DFT results

| crystal | space group | system | functional | remark | result | observed |
|---|---|---|---|---|---|---|
| platinum | - | +1.2% [110]/[001] shear strain | rev-vdW-DF2 | - | density of states within about 0.2 eV of the Fermi level 1.845 states/eV per atom; mean Fermi velocity 4.121 10⁵ m/s; Drude plasma energy (mean over directions) 8.610 eV; resistivity times mean free path, ρλ (mean over directions) 3.588 10⁻¹⁶ Ω m²; energy relative to the unstrained cell 0.465 meV/atom; shear stress 0.851 GPa | unstrained Pt (fcc, Fm-3m): plasma energy = 5.15 eV (optical) |
| TiAl2 | Fm-3m | - | DFT-PBE | - | density of states within about 0.2 eV of the Fermi level 0.666 states/eV per atom; mean Fermi velocity 4.055 10⁵ m/s; shear modulus (Hill average) 7.91 GPa; Young's modulus (Hill average) 22.89 GPa; elastic constant C11 82.11 GPa; elastic constant C12 65.70 GPa | - |
| HfWC | #156 | - | WC | - | density of states within about 0.2 eV of the Fermi level 0.355 states/eV per atom; mean Fermi velocity 2.270 10⁵ m/s | - |
| AuCu3-type lanthanum tristannide | - | - | DFT (r2SCAN) | doubtful | density of states within about 0.2 eV of the Fermi level 0.560 states/eV per atom; mean Fermi velocity 6.575 10⁵ m/s | - |
| TiMoSiC | #186 | - | DFT-PBE | - | density of states within about 0.2 eV of the Fermi level 0.379 states/eV per atom | - |
| YCd | Pm-3m | - | DFT (r2SCAN) | - | density of states within about 0.2 eV of the Fermi level 0.839 states/eV per atom; mean Fermi velocity 4.316 10⁵ m/s | - |
| YAu2 | I4/mmm | on the lattice of ScAu2 | DFT (LDA) | - | density of states within about 0.2 eV of the Fermi level 0.322 states/eV per atom; mean Fermi velocity 6.954 10⁵ m/s | - |
| NaAlSi | P4/nmm | +1% biaxial strain in the (001) plane | DFT-PBEsol | - | density of states within about 0.2 eV of the Fermi level 0.139 states/eV per atom; Drude plasma energy (mean over directions) 2.089 eV; Drude plasma energy (in the basal plane) 2.539 eV; Drude plasma energy (along c) 0.437 eV; resistivity times mean free path, ρλ (mean over directions) 52.44 10⁻¹⁶ Ω m²; resistivity times mean free path, ρλ (in the basal plane) 36.13 10⁻¹⁶ Ω m² | - |